{"formula": "gas-phase ion-pair formation e⁻ + InMe(OAc) → InMe⁺ + OAc⁻ + e⁻", "xc": "CCSD(T)//ωB97X-D3(BJ)", "remark": "not checked against measurements", "E_th (thermochemical, 0 K) [eV]": 7.10}
{"formula": "gas-phase dissociative ionization e⁻ + SnCl2(thf) → SnCl(thf) + Cl⁺ + 2 e⁻", "case": "thf: tetrahydrofuran", "xc": "ωB97M-V//ωB97X-D3(BJ)", "remark": "not checked against measurements", "E_th (thermochemical, 0 K) [eV]": 17.13}